| Compound | Symmetry | System | Functional | Remark | Work function [eV] | measured |
|---|---|---|---|---|---|---|
| cobalt | Fm-3m | (553) facet, unreconstructed, vicinal to (111) | r2SCAN+rVV10 on rescaled PBEsol geometries | not checked against measurements | 4.85 | Co (fcc, Fm-3m): work function 5 eV |